Calculated properties

Formula; Space group; Theory; Bandgap calculated with spin–orbit coupling (SOC) [eV]
rhombohedral RhBiS2; R-3m; r²SCAN; 0.00